crystal	space group	case	measured	theory	result
columbite titania	-	-	TiO2 (phase not stated): refractive index 2.6 (at 1060 nm, 298 K)	DFT-PBEsol	strong optical absorption onset E_onset at 10 μm⁻¹ 2.919 eV; index of refraction at 589 nm 3.091; imaginary part of the refractive index at 589 nm 0.000; index of refraction at 193 nm 2.032
Sr2MgZnP2F2	P-4m2	1 + 1 superlattice	-	DFT-HSE06	strong optical absorption onset E_onset at 10 μm⁻¹ 3.767 eV; reflectivity at 589 nm 19.17 %; index of refraction at 589 nm 2.558; imaginary part of the refractive index at 589 nm 0.000; index of refraction at 193 nm 1.518; imaginary part of the refractive index at 193 nm 2.219
Cu₂ScAlO₄	R3̄m, #166	1 + 1 superlattice	-	TASK	strong optical absorption onset E_onset at 10 μm⁻¹ 3.056 eV; reflectivity at 589 nm 15.48 %; index of refraction at 589 nm 2.297; imaginary part of the refractive index at 589 nm 0.000; index of refraction at 193 nm 1.971; imaginary part of the refractive index at 193 nm 0.546
BaCaMg₄Sb₄	Cmme, #67	2 + 2 superlattice	-	DFT-r2SCAN	strong optical absorption onset E_onset at 10 μm⁻¹ 1.884 eV; reflectivity at 589 nm 43.87 %; index of refraction at 589 nm 4.588; imaginary part of the refractive index at 589 nm 1.212; index of refraction at 193 nm 0.793; imaginary part of the refractive index at 193 nm 2.155
sodium niobium oxide	P4mm, #99	-	-	DD-RSH-CAM	strong optical absorption onset E_onset at 10 μm⁻¹ 5.135 eV; reflectivity at 589 nm 11.76 %; index of refraction at 589 nm 2.043; imaginary part of the refractive index at 589 nm 0.000; index of refraction at 193 nm 3.030; imaginary part of the refractive index at 193 nm 0.700
Ba₂ZnHgO₄	P2/m, #10	1 + 1 superlattice	-	RS-DDH	strong optical absorption onset E_onset at 10 μm⁻¹ 5.525 eV; reflectivity at 589 nm 7.739 %; index of refraction at 589 nm 1.771; imaginary part of the refractive index at 589 nm 0.000; index of refraction at 193 nm 2.066; imaginary part of the refractive index at 193 nm 0.450
chalcopyrite copper aluminum sulfide	-	-	refractive index 2.4 (chalcopyrite)	PBEsol+D3(BJ)	strong optical absorption onset E_onset at 10 μm⁻¹ 2.994 eV; reflectivity at 589 nm 25.18 %; index of refraction at 589 nm 3.012; imaginary part of the refractive index at 589 nm 0.077; index of refraction at 193 nm 2.997; imaginary part of the refractive index at 193 nm 1.524
HfTiGe₂O₈	I4̄, #82	1 + 1 superlattice	-	DFT-HSE06	strong optical absorption onset E_onset at 10 μm⁻¹ 4.399 eV; reflectivity at 589 nm 13.68 %; index of refraction at 589 nm 2.174; imaginary part of the refractive index at 589 nm 0.000; index of refraction at 193 nm 2.589; imaginary part of the refractive index at 193 nm 0.822
lead(IV) sulfide	Pnnm, #58	-	-	DFT-HSE06	strong optical absorption onset E_onset at 10 μm⁻¹ 1.935 eV; reflectivity at 589 nm 28.30 %; index of refraction at 589 nm 3.097; imaginary part of the refractive index at 589 nm 0.701; index of refraction at 193 nm 1.877; imaginary part of the refractive index at 193 nm 1.534
YS2	Immm	-	-	DFT-PBEsol	strong optical absorption onset E_onset at 10 μm⁻¹ 2.889 eV; reflectivity at 589 nm 25.89 %; index of refraction at 589 nm 3.058; imaginary part of the refractive index at 589 nm 0.194; index of refraction at 193 nm 2.124; imaginary part of the refractive index at 193 nm 1.911
TiSnO₄	Pca2₁, #29	2 + 2 superlattice	-	DFT-PBEsol	strong optical absorption onset E_onset at 10 μm⁻¹ 3.052 eV; reflectivity at 589 nm 20.85 %; index of refraction at 589 nm 2.680; imaginary part of the refractive index at 589 nm 0.000; index of refraction at 193 nm 2.146; imaginary part of the refractive index at 193 nm 0.996
LiIn₂AsS₂	I4̄m2, #119	-	-	N12	strong optical absorption onset E_onset at 10 μm⁻¹ 2.147 eV; reflectivity at 589 nm 26.81 %; index of refraction at 589 nm 3.081; imaginary part of the refractive index at 589 nm 0.430; index of refraction at 193 nm 1.610; imaginary part of the refractive index at 193 nm 1.912
Mg2ZnAs2	P3m1	-	-	r²SCAN+D3(BJ)	strong optical absorption onset E_onset at 10 μm⁻¹ 2.318 eV; reflectivity at 589 nm 36.24 %; index of refraction at 589 nm 4.016; imaginary part of the refractive index at 589 nm 0.182; index of refraction at 193 nm 1.225; imaginary part of the refractive index at 193 nm 2.652
KScO2	P63/mmc	-	-	DD-RSH-CAM	strong optical absorption onset E_onset at 10 μm⁻¹ 7.843 eV; reflectivity at 589 nm 7.701 %; index of refraction at 589 nm 1.768; imaginary part of the refractive index at 589 nm 0.000; index of refraction at 193 nm 2.011; imaginary part of the refractive index at 193 nm 0.000
GeSe2	I-42d	-	GeSe2 (phase not stated): refractive index 2.83 (at 589 nm, middle principal value)	DFT-PBEsol	strong optical absorption onset E_onset at 10 μm⁻¹ 1.986 eV; reflectivity at 589 nm 39.81 %; index of refraction at 589 nm 4.178; imaginary part of the refractive index at 589 nm 0.975; index of refraction at 193 nm 1.860; imaginary part of the refractive index at 193 nm 2.024
Ag₄Si₂TeSSe₄	Cm, #8	1 + 1 superlattice	-	LAK	strong optical absorption onset E_onset at 10 μm⁻¹ 2.368 eV; reflectivity at 589 nm 26.49 %; index of refraction at 589 nm 3.108; imaginary part of the refractive index at 589 nm 0.190; index of refraction at 193 nm 2.056; imaginary part of the refractive index at 193 nm 1.549